crystal, space group, case, functional, remark, average electron effective mass [m_e], experimental value
ceria (CeO2), Fm-3m, "+2% biaxial strain in the (111) plane, other dimensions held", MS2, doubtful, 3.72, -
BiPF10, P-1, +3% biaxial strain in the (010) plane, PBE+D3(BJ), -, 1.92, -
RbYOS, Pmm2, -, r²SCAN, -, 0.48, -
HgPNI2, Amm2, -, rev-vdW-DF2, "doubtful: the k-points may have missed a band edge, or a crossing of bands", 0.81, -
CaZn3O4, I-42m, +1% uniaxial strain along [100], LDA, -, 0.27, -
MgCl2, P42/mnm, -, LDA, -, 0.35, -
Al3P2As, P3m1, -, GGA-PBEsol, -, 0.32, -
ordered PbZr0.5Ti0.5O3, P4/mmm, at 12 GPa, GGA-PBE, doubtful, 0.74, -
In2GaAlO6, P-6m2, +0.8% uniaxial strain along [0001], SCAN, -, 0.24, -
ordered Mg0.5Cd0.5WO4, P2, lattice fixed to that of MgZnW2O8, optB88-vdW, -, 2.11, -
chalcopyrite copper gallium sulfide, -, -, PBE+D3(BJ), -, 0.12, electron mass = 0.13 m_e (phase-shift-difference)
LiBaGaP2, I-4m2, -, GGA-PBEsol, -, 0.28, -